Computed values

CoO(OH) (Cmc21) | r2SCAN+U+rVV10 | total magnetic moment per atom: 0.0 Bohr magnetons per atom
VMnO3 (P-1, no. 2) | r2SCAN+U | theoretical electronic band gap: 1.3 eV
GeNBr (C2, no. 5) | r2SCAN+rVV10 | theoretical smallest valence-to-conduction band separation at the same k-point: 2.74 eV
BrCl3O (P21/m) | rev-vdW-DF2 | formation enthalpy: 0.0 eV per atom
Mn3Ni6Se4S4 (R3m, no. 160) | GGA-PBE | volume per atom: 16 Å³ per atom
perovskite MnRbF3 | r2SCAN+U fit to orders, Monte Carlo | T_N (fit to magnetic configurations): 75 K [lab value: Néel temperature 83.05 K]
CoAcO3 (Pm-3m, no. 221) | r2SCAN+U | maximum local magnetic moment: 2.03 μ_B | net magnetization: 0.39 T | absolute value of the spin polarization at EF: 100 % | min(E_non-FM) − EFM: 44.4 meV per magnetic atom
Li2NiP2 (P21/c) | r2SCAN+rVV10 | formation enthalpy: -0.7 eV per atom
LiTcO4·3H2O (P6_3mc, no. 186) | r2SCAN+rVV10 | ρ_calc: 2.66 g/cc | ΔE vs. competing phases: -8 meV per atom | cohesive energy (E_coh): 4.18 eV per atom
Ti4MoGeB2 (I4/mcm) | r²SCAN | B0: 171 GPa
Li6AsF3 (Cmcm, no. 63) | r²SCAN | ΔE vs. competing phases: 65 meV per atom
PdCuKS3 (C2/m, no. 12) | r²SCAN | theoretical smallest valence-to-conduction band separation at the same k-point: 0.66 eV
(SOCl2)(POCl3) (P1) | r2SCAN+D4 | volume per atom: 25 Å³ per atom
Ni2Nb (Immm, no. 71) | r²SCAN | G-modulus: 54 GPa | modulus of elasticity: 150 GPa
CdAgTlSe2 (I-4m2, no. 119) | r2SCAN+rVV10 | B0: 38 GPa
Cs3ScSiS5 (C2/m) | HSE | theoretical smallest valence-to-conduction band separation at the same k-point: 3.41 eV | ρ_calc: 2.79 g/cc | ΔE vs. competing phases: 70 meV per atom
CeSi2 (I4_1/amd, no. 141) | r²SCAN | ρ_calc: 5.34 g/cc | ΔE vs. competing phases: -15 meV per atom | cohesive energy (E_coh): 5.11 eV per atom | DOS at the Fermi level: 0.71 per eV per atom [lab value: density 5.45 g/cm³ (X-ray density)]
rutile-type ZrO2 | HSE | total magnetic moment per atom: 0.0 Bohr magnetons per atom
Fe2NiPt (P4/mmm) | GGA-PBE | total magnetic moment per atom: 1.6 Bohr magnetons per atom
Sr(SCN)2 (C2/c) | r²SCAN | total magnetic moment per atom: 0.0 Bohr magnetons per atom
Rb2CrCl4 (Cmce) | r2SCAN+rVV10 fit to orders, Monte Carlo | TC (energy-mapping method): 209 K [lab value: Curie temperature 52.4 K (orthorhombically distorted K2NiF4 type)]
PbAgKF6 (R3, no. 146) | HSE | theoretical electronic band gap: 1.8 eV
CuMnTi2 (P4/mmm, no. 123), double counting: fixed, kelvin: 600 | PBEsol+DMFT at 600 K with a fixed double counting | magnetic-ion share of the DMFT DOS at the gap edge where that share is smaller (0 if gapless or if a wide band sets the gap): 0.0 % | DMFT lasting moment m averaged over the Mn sites: 0.1 μ_B
C40 TaSi2 (P6_422, no. 181) | GGA-PBE | theoretical electronic band gap: 0.0 eV [lab value: band gap 0 eV (a metal, no gap)]
HgCd4O5 (C2) | r²SCAN | total magnetic moment per atom: 0.0 Bohr magnetons per atom
gamma-FeLiO2 | HSE | theoretical smallest valence-to-conduction band separation at the same k-point: 3.56 eV | ρ_calc: 4.42 g/cc [lab value: FeLiO2 (cubic, Fm-3m): density 4.368 g/cm³ (single crystal)]
CrNiF6 (Fm-3m, no. 225) | r2SCAN+U | total magnetic moment per atom: 0.5 Bohr magnetons per atom
K2S2O7 (C2/c) | r²SCAN | theoretical electronic band gap: 6.3 eV
MnHgAgI5 (P2_1, no. 4) | r2SCAN+rVV10 | formation enthalpy: -0.4 eV per atom
Mn2LiAs2 (Immm, no. 71) | r²SCAN | maximum local magnetic moment: 3.80 μ_B | net magnetization: 0.00 T | absolute value of the spin polarization at EF: 0.0 % | min(E_non-FM) − EFM: -265.4 meV per magnetic atom
CoFe3MgSc (R3m, no. 160) | r²SCAN | theoretical electronic band gap: 0.0 eV
ULuO4 (R-3m, no. 166) | r2SCAN+U | volume per atom: 13 Å³ per atom